r²SCAN run on InGaZnO₄ in a low-density amorphous state at 5.24 g/cm³, Ga atom (bonded to 4 O; 2.72 Å from the defect) at interstitial H (charge -1; as H on metal; nearest metals In at 1.7 Å, Ga at 2.7 Å, Zn at 3.0 Å, Zn at 3.3 Å and Ga at 3.5 Å) (remark: not checked against measurements; a learned potential made the glass; usually not the lowest form at this charge; without the cell's charged background, about 0.2 eV higher per unit of positive charge; with the core hole its sign may differ) finished: Ga 1s binding energy shift without final-state effects, relative to the Ga average in the defect-free film = -0.09 eV, initial-state contribution to the Ga 1s binding energy shift, referenced to the same atom with no defect present = 0.05 eV